- Ba2 Cd1 O2 Se2 Zn1 [Pm]: PBE nearest-neighbor distance averaged over Cd atoms 2.248 Å